DFT results

B2H2O4Si [I-42d] by DFT (PBE) -> volume 29 Å³/atom
H2Li2Pt [Immm] by r2SCAN meta-GGA -> density 7.10 g/cm³, energy above competing phases -28 meV/atom, states at Fermi level 0.07 per eV per atom
P7Sn [R-3] by r2SCAN meta-GGA -> formation energy 0.0 eV/atom
AgAuPbSeTe [Cmc21] by r2SCAN+rVV10 -> density 8.92 g/cm³, energy above competing phases 122 meV/atom, cohesive energy 3.25 eV/atom, states at Fermi level 0.02 per eV per atom